Within PBEsol, intermetallic Pt4In7Fe (Amm2, #38) (intermediate pair) (remark: doubtful) is found to have an interaction energy of the pair (negative for attraction) of -0.112 eV.
Within GW (G₀W₀@r2SCAN), In4Ga4SSe7 (P1, #1) is found to have a computed widest gap near the Fermi level of 1.641 eV and a computed gap between filled and empty levels of 1.641 eV.
Within HSE06, the (100) facet of BaIrSnGe (barium iridium tin germanide) (P4/nmm, #129) (10.5 Å thick film) (remark: doubtful: it includes the strain energy of another functional's geometry) is found to have a surface energy of 0.67 J/m².
Within r2SCAN+rVV10, TiTa2VSi8 (titanium tantalum vanadium silicide) (C2, #5) is found to have a density of states within about 0.4 eV of the Fermi level of 0.422 states/eV per atom.
Co8N (Fm-3m) was studied in r2SCAN, where its density of states within about 0.2 eV of the Fermi level equals 0.816 states/eV per atom, its spin polarisation near the Fermi level equals -79.05 % and its largest spin moment on one atom equals 2.054 μB.
intermetallic Zr5FeZn4(110) (P4/mmm, #123) (9.2 Å thick film) was studied in PBEsol, where its work function equals 4.07 eV.
In experiments on SrZrO3 (Pnma), the formation enthalpy is -422.6 kcal/mol (298 K). Within PBEsol, tetragonal perovskite strontium zirconate is found to have a formation energy of -3.41 eV per atom.
Within PET-OMat-S (machine-learned potential), Zn2VO4 (zinc vanadium oxide) (C2/m, #12) (remark: without LO-TO splitting) is found to have a highest zone-center phonon frequency of 711 cm⁻¹.
Within HSE06, Pt substituting for Pd in TiPdTe4 (P-3m1) (1 in 4) is found to have a density of states within about 0.4 eV of the Fermi level of 0.390 states/eV per atom.
The (100) surface of SrIr2Si2 (P4/nmm) (8.3 Å film) was studied in SCAN+rVV10, where its density of states within about 0.2 eV of the Fermi level equals 0.564 states/eV per atom.
MnFe4Ni5 (P4/m) was studied in PBEsol, where its density of states within about 0.2 eV of the Fermi level equals 0.941 states/eV per atom, its spin polarisation near the Fermi level equals 10.79 %, its shear modulus (Hill average) equals 99.75 GPa, its Young's modulus (Hill average) equals 252.6 GPa, its elastic constant C11 equals 271.9 GPa and its elastic constant C12 equals 102.3 GPa.
Within PBEsol, AcBr2I (Cmcm, #63) (remark: without LO-TO splitting) is found to have a highest zone-center phonon frequency of 145 cm⁻¹.
Within HSE06, a neutral vanadium-site vacancy in intermetallic VNi5 (Cmmm, #65) (supercell of 36 atoms, under nickel-rich conditions) (remark: doubtful: it includes the strain energy of another functional's geometry) is found to have a formation energy of 2.95 eV.
When Fe3Al (Fm-3m) is measured, a = 5.78 Å (DO3, given for 25-35 at.% Al). Within r2SCAN, D03 triiron aluminide is found to have a lattice constant a of 5.788 Å.
The (110) facet of PbHfO3 (lead hafnate) (C2/m, #12) (14.9 Å thick film) was studied in PET-MAD-S 1.6 (machine-learned potential), where its surface energy equals 0.63 J/m².
Within r2SCAN, a neutral vanadium-site vacancy (next to 4 V and 4 W) in intermetallic V3W (Fm-3m, #225) (supercell of 32 atoms, under tungsten-rich conditions) is found to have a formation energy of 3.08 eV.